First-principles data

Formula  Space group  Case  Functional  Remark  Result
HfZrMoPt  P4mm  -  SevenNet-0 (machine-learned potential)  -  bulk modulus B 176 GPa
orthorhombic BeSiN2  Pna21  -  HSE06 hybrid DFT  -  min. optical phonon freq. at Γ (imag. as negative) 302.2 1/cm
In$_{4}$GaSb$_{5}$  Imm2  ε$_{biax}$ = -1.2% in the (001) plane  DFT (PBEsol)  without LO-TO splitting  highest Γ-point phonon frequency 205 1/cm
TiZrTaSe$_{6}$  P3m1  -  rVV10  -  computed bandgap energy 0.00 eV
La$_{2}$O$_{2}$Te (lanthanum oxytelluride)  I4/mmm  uniaxial ε_[110] = +2.25%, ε$_{⊥}$ = 0  DFT (PBEsol)  -  computed smallest direct gap 2.105 eV
Zn7S5Te2  R3m  -  DFT (PBEsol)  -  volume per atom 21.6 Å³ per atom
Be$_{2}$Mg$_{2}$Se$_{3}$Te  R3m  -1% strain applied along the [1$\bar{1}$00] axis  DFT (PBEsol)  -  volume per atom 22.6 Å³ per atom
In$_{3}$Bi$_{2}$  P$\bar{3}$m1  cell parameters taken from In$_{3}$Sb$_{2}$  HSE06 hybrid DFT  -  density of states within about 0.2 eV of the Fermi energy 0.328 states/eV per atom
B19 TiPd  Pmma  -  r2SCAN meta-GGA  -  ΔH$_{f}$ -0.55 eV per atom
Ta3Pd  Pm-3n  -  DFT (PBEsol)  -  bulk modulus B 224 GPa
GeSiC  P3m1  -1% strain applied along the [0001] axis  DFT (PBEsol)  -  volume per atom 13.8 Å³ per atom
Cd2Al2Se5  P-3m1  -  DFT-LDA  doubtful  harmonic mean of the directional hole effective masses 0.608 m_0
ZrSn$_{3}$S$_{3}$Se$_{5}$  P3m1  cell parameters taken from TiSn$_{3}$S$_{3}$Se$_{5}$  r²SCAN-L  -  computed smallest direct gap 1.066 eV
TiSi$_{3}$O$_{8}$  Cmmm  -  r2SCAN meta-GGA  -  density 4.269 g/cm³; average nearest-neighbor distance 1.788 Å; lattice parameter a 6.012 Å; cell parameter along the b axis 6.115 Å; c-axis lattice parameter 5.504 Å; average Ti-site bond length (6 nearest neighbors) 1.920 Å
IrPdO4  Cmmm  +0.75% biaxial strain in the (001) plane  DFT (PBEsol)  -  density of states within about 0.2 eV of the Fermi energy 0.687 states/eV per atom; spin polarization ratio near the Fermi energy 6.20 %; largest single-site spin moment (m$_{max}$) 0.241 μB; E$_{strained}$ − E$_{unstrained}$ 1.273 meV per atom; average in-plane stress (tensile positive) 2.369 GPa
VNb$_{2}$CN$_{2}$  I4/mmm  cell parameters taken from TiNb$_{2}$CN$_{2}$  r²SCAN+D3(BJ)+SOC  -  density of states within about 0.2 eV of the Fermi energy 0.510 states/eV per atom
Na$_{2}$CdSnSe$_{2}$S$_{2}$  C2  -  r²SCAN+D3(BJ)  -  direction-averaged optical dielectric constant 4.495; zero-frequency electronic refractive index (directional average) 2.120
In$_{3}$AlAs$_{2}$Sb$_{2}$  P3m1  +2% strain applied along the [0001] axis  GAM  -  volume per atom 33.3 Å³ per atom
Ca3Mg3In2  P-62m  -  r2SCAN meta-GGA  doubtful  density of states within about 0.2 eV of the Fermi energy 0.503 states/eV per atom
Ti$_{3}$NbC$_{2}$N$_{2}$  P4mm  cell parameters taken from Ti$_{3}$VC$_{2}$N$_{2}$  r2SCAN meta-GGA  -  density of states within about 0.2 eV of the Fermi energy 0.352 states/eV per atom
CsGeTeS$_{2}$  P1  -  r²SCAN+SOC  doubtful  harmonic mean of the directional hole effective masses 1.108 m_0
LaCuO$_{2}$  P6$_{3}$/mmc  -  r2SCAN meta-GGA  -  conduction-band effective mass 0.86 m_0
NbTiC$_{2}$  P4/mmm  -  DFT-LDA  -  density of states within about 0.2 eV of the Fermi energy 0.312 states/eV per atom; average band velocity magnitude at E$_{F}$ 6.356 10⁵ m/s
TaMo$_{2}$CN$_{2}$  Cm  -  HSE06 hybrid DFT  -  density of states within about 0.2 eV of the Fermi energy 0.247 states/eV per atom
Mo$_{2}$Nb$_{3}$N$_{5}$  P$\bar{6}$m2  -  r2SCAN meta-GGA  -  ΔH$_{f}$ -0.94 eV per atom
CrMoPt$_{4}$  P4/mmm  -  DFT (PBEsol)  -  density of states within about 0.4 eV of the Fermi energy 0.862 states/eV per atom; frequency of the highest optical mode at Γ in the computed cell 287.6 1/cm
CsAlSeS  Ama2  +0.5% strain applied along the [001] axis  TM  -  E$_{strained}$ − E$_{unstrained}$ 0.018 meV per atom; uniaxial normal stress (compression negative) 0.057 GPa
Hf$_{2}$SnGeO$_{8}$  C222  -  r²SCAN+D3(BJ)  -  conduction-band effective mass 0.46 m_0
Cu2ScGaSe4  I-42m  -  r2SCAN meta-GGA  -  conduction-band effective mass 0.78 m_0
NaPbIrH$_{6}$  P3m1  -  DFT-LDA  -  conduction-band effective mass 0.65 m_0
VPtGa  F$\bar{4}$3m  -  vdW-DF3-opt1  doubtful: the gap is so narrow that the bands may be inverted  harmonic mean of the directional hole effective masses 0.327 m_0
Cu3Au-type PtCu$_{3}$  -  ε$_{biax}$ = +2.4% in the (001) plane  AM05  without LO-TO splitting  highest Γ-point phonon frequency 246 1/cm